According to transition-state theory on optB88-vdW//r²SCAN+rVV10, the reaction O-H* + EtI → O-C2H5* + HI (EtI = iodoethane) on amorphous SiO2 with 4.1 OH per nm² (1.45 nm² cell, gas at 10 Pa) (remark: r2SCAN+rVV10 missed its lab check on sticking probabilities; one patch of a glass that a learned potential made; the slab has a lower form) has a log10 of the net rate per site in s⁻¹, ignoring competing reactions (150 °C) of -12.2, a log10 of the net rate per site in s⁻¹, ignoring competing reactions (250 °C) of -9.7, a log10 of the net rate per site in s⁻¹, ignoring competing reactions (350 °C) of -8.0 and a log10 of the net rate per site in s⁻¹, ignoring competing reactions (450 °C) of -6.8. At the LAK on r²SCAN geometries level, an O atom (bonded to 2 In and 1 Ga at 1.78 to 2.18 Å) in amorphous oxide of In and Ga in the atomic ratio 3:1 (defect-free, quenched sample 2) (remark: such values missed their lab check; a learned potential made the glass) shows a quadrupole coupling C_Q of ¹⁷O of 4.24 MHz. According to DD-r²SCAN, the As<sub>O</sub> defect in alpha-aluminum(III) oxide (in its lowest form at each charge) (remark: not checked against measurements) has a relaxation volume (charge -1, Fermi level at the valence band top) of 22.2 Å³, a relaxation volume (charge -1, Fermi level at the conduction band bottom) of 14.2 Å³, a slope of the formation energy with tensile biaxial strain in the (001) plane (charge -1, Fermi level at the valence band top) of -712 meV/%, a slope of the formation energy with tensile strain under uniaxial stress along [100] (charge -1, Fermi level at the valence band top, minimum over orientations) of -257 meV/% and a slope of the formation energy with tensile strain under uniaxial stress along [100] (charge -1, Fermi level at the valence band top, maximum over orientations) of -240 meV/%. According to r²SCAN, an O atom (bonded to 1 In and 2 Ga; 2.54 Å from the defect) at an O vacancy (charge 0; the missing O was bonded to 2 In and 2 Ga; nearest metals In at 1.9 Å, Ga at 2.2 Å, In at 2.3 Å, Ga at 2.4 Å and In at 2.9 Å) in amorphous In-Ga-Zn oxide (In:Ga:Zn = 3:2:1) (remark: such values missed their lab check; a learned potential made the glass) has a quadrupole coupling C_Q of ¹⁷O of 3.79 MHz and a field-gradient asymmetry η of 0.56. At the r²SCAN level, Ta at the Σ7 (0001) twist grain boundary in hcp Ru (substituting on the most open Ru site, one solute atom per 1.33 nm²) (remark: this method missed its lab check) shows a segregation energy from a substitutional site in bulk Ru (negative if bound) of -0.27 eV. At the HSE06 on r²SCAN geometries (VASP) level, Al on C's site at the single Shockley stacking fault (3,1) on (0001) in SiC [P63mc] (4H polytype, Zhdanov numbers counted towards the Si face, charge -1, relative to its cubic site in the bulk on the polar fault's lower-energy side) (remark: not checked against measurements; uncertain by about 0.005 eV from the potential step across the fault) shows a site energy (0.9 Å from the fault's middle towards the cation face, in cubic stacking) of -0.099 eV and a site energy (1.6 Å from the fault's middle towards the anion face, in cubic stacking) of 0.005 eV. At the r²SCAN+rVV10 on rev-vdW-DF2 geometries level, an ordered monolayer of the phosphonic acid C12H27O3P (R-PO(OH)2 → RPO3H* + ½ H2, R = dodecyl) on bare Cu(100) (5.26 molecules per nm², 2 per cell) (remark: not checked against measurements) shows a work function of the uncoated surface of 4.66 eV. At the RPBE + defect scattering theory level, the Ni<sub>Mo</sub> defect in cubic molybdenum [Im-3m] shows a residual resistivity in the dilute limit of 6.24 μΩ cm per at.%. At the ωB97M-V//ωB97X-D3(BJ) level, the gas-phase dissociation ZrH⁻ → Zr⁻ + H (remark: not checked against measurements; an atom's spin-orbit lowering may be too small) shows a dissociation energy at 0 K of 2.97 eV. At the optB88-vdW//rev-vdW-DF2 level, the dissociation of adsorbed N<sub>2</sub>H<sub>4</sub> into adsorbed NH<sub>2</sub>NH and H on the N/Ti-terminated TiN(100) surface (remark: not checked against measurements) shows a reaction energy (each species adsorbed separately) of 0.26 eV. At the r²SCAN ΔSCF on r²SCAN+rVV10 geometries level, a C atom (bonded to H and 2 C, and to Ga of the surface) of intact adsorbed MgCp2 on bare amorphous InGaZnO4 (coverage 0.86 per nm²) (remark: its lab check passed, but had no case like this; one small patch, and a learned potential made the glass; partly dissociated, with a bond stretched by over 18%; at best metastable, as a reacted form is lower) shows a core-level C 1s binding energy (from the vacuum level of the adsorbate-free surface, calibrated to one measured line) of 289.41 eV. At the r²SCAN+rVV10 level, the Ruddlesden–Popper (RP) compound Sr<sub>2</sub>HfO<sub>4</sub> ((001) film at -2% biaxial strain, space group Pbca) (remark: not checked against measurements) shows a share of O in the valence band edge of 0.93, a share of Sr in the valence band edge of 0.05, a share of Sr in the conduction band edge of 0.61, a share of O in the conduction band edge of 0.22 and a share of Hf in the conduction band edge of 0.17. According to r²SCAN+rVV10, anatase TiO2 with 1 Mg for Ti and 2 F for O in 16 formula units (lowest arrangement found, stress-free, space group C2) (remark: not checked against measurements) has an effective coordination number of Ti of 5.9, a largest displacement of Ti from its ideal site of 0.15 Å, a largest displacement of O from its ideal site of 0.09 Å and a largest displacement of F from its ideal site of 0.06 Å. According to r²SCAN+rVV10, the band of the umbrella of CH3 bonded to N (4 modes per cell) at the reacting site after the step Si-H* + HfCp(NMe2)3 → Si-Hf(C5H5)(NMe2)2* + HNMe2 on H-terminated Si(100)-(2×1) (one H per dimer atom) (1.2 nm² cell) (remark: the product may have lower forms) has a harmonic wavenumber (intensity-weighted mean) of 1432 cm-1 and a harmonic wavenumber with D in place of H of 1075 cm-1. At the PBEsol + Boltzmann transport with a constant mean free path level, cubic yttrium dodecaboride [Fm-3m] (r2SCAN structure) (remark: the same calculation in r2SCAN missed its lab check) shows an ordinary weak-field Hall coefficient at 295 K (negative if electron-like) of -4.75 ×10⁻¹⁰ m³/C. According to r²SCAN ΔSCF, an In atom (neighbours O at 2.06, 2.09, 2.12, 2.15 and 2.39 Å; nearest metal In at 3.29 Å; 2.2 Å from the defect) at an O vacancy (charge +2; the missing O was bonded to 2 In and 1 Ga; nearest metals In at 2.2 Å, In at 2.2 Å, Ga at 2.3 Å, Ga at 3.5 Å and Ga at 3.5 Å) in amorphous oxide of In and Ga in the atomic ratio 1:1 (remark: not checked against measurements; a learned potential made the glass; without the cell's charged background, about 0.2 eV higher per unit of positive charge) has a core-level In 3d binding-energy shift (relative to its element's mean in the defect-free film) of 0.66 eV. At the r²SCAN+rVV10 level, (001)-oriented polar orthorhombic ZrO<sub>2</sub> (space group Pca2_1) between short-circuited (111)-oriented silver electrodes (8 cation planes thick, fcc Ag strained to fit the film, abrupt single-domain model, polarization counted from cubic fluorite, at the interface that the polarization points away from) (remark: not checked against measurements; the electrode is strained by up to 5.3%; the film reconstructed here) shows an areal density of contacts from the film's O to the electrode's Ag of 8.8 per nm², a shortest length of contacts from the film's O to the electrode's Ag of 2.21 Å, a mean length of contacts from the film's O to the electrode's Ag of 2.33 Å, an areal density of contacts from the film's Zr to the electrode's Ag of 15.0 per nm², a shortest length of contacts from the film's Zr to the electrode's Ag of 3.24 Å and a mean length of contacts from the film's Zr to the electrode's Ag of 3.59 Å. According to HSE, the W<sub>Ga</sub> defect in β-gallium sesquioxide (on the Ga site with 6 O neighbours at a mean 2.00 Å, net spin 2 μB at charge +1 and 3 μB at charge 0) (remark: the carrier changes its orbital on the way; from an extrapolated curve; such barriers missed their lab check, and real ones can be far lower) has a Marcus capture barrier (electron capture at charge +1) of 0.16 eV. According to rev-vdW-DF2//r²SCAN+rVV10, the reaction H* + H* → H2(g) (recombinative desorption) at the two atoms of one dimer (Ge-H and Ge-H) on otherwise Cl-covered Ge(001)-2×1 (2.56 nm² cell) (remark: not checked against measurements) has a reaction energy (to the separated products) of 0.94 eV, a reaction energy (to the adsorbed products, before desorption) of 0.84 eV and a desorption energy of the gaseous product of 0.10 eV. At the r²SCAN level, Si-alloyed polar Pca2₁ Hf<sub>0.5</sub>Zr<sub>0.5</sub>O<sub>2</sub> with Si on 6.25% of cation sites (stress-free, one quasi-random Hf15Zr15Si2O64 cell, uniform polarization reversal through the tetragonal structure) (remark: the same calculation in r2SCAN+rVV10 missed its lab check; the tetragonal structure is distorted; real films switch at far lower fields) shows an intrinsic coercive field from the path's steepest slope (forward) of 19.7 MV/cm and an intrinsic coercive field from the path's steepest slope (backward) of 9.4 MV/cm. According to ωB97M-V//ωB97X-D3(BJ), gaseous GeCl(NH2) (name: amidochlorogermanium) has a change in the cation's energy on relaxing from the neutral's geometry of -0.44 eV and a change in the anion's energy on relaxing from the neutral's geometry of -0.43 eV. At the PBEsol ΔSCF on HSE06 geometries level, an added P atom (bonded to 3 Si at 2.24 to 2.30 Å; 0.8 Å into the Si from the interface) at a Si dangling bond (backed by three Si, a centre of the Pb family) with P in place of the Si (charge 0; 0.8 Å into the Si from the interface) in a stack of model structure 3 for the SiO<sub>2</sub>-on-Si(001) system (remark: atoms' shifts narrowly missed their lab check; one small model of the interface) shows a core-level P 2p3/2 binding energy (from the valence band maximum of Si, calibrated to one measured line) of 128.77 eV. At the r²SCAN+rVV10 level, a (001)-oriented TiO<sub>2</sub>/SiO<sub>2</sub> superlattice in the rutile structure (3 and 3 cation planes in turn, stress-free, space group Amm2, the ideal rutile cell's axes a ≤ b) (remark: not checked against measurements) shows a lattice constant a of 4.364 Å, a lattice constant b of 4.364 Å, a lattice constant c of 2.846 Å, a volume per formula unit of 27.09 Å³ and a largest deviation of a cell angle from 90° of 0.5 degrees. At the B2GP-PLYP-D3(BJ)//ωB97X-D3(BJ) level, gaseous Hf(MeCp) (name: (methylcyclopentadienyl)hafnium) (remark: not checked against measurements; spin-contaminated) shows a vertical ionization energy of 5.86 eV and a vertical electron affinity of 0.16 eV.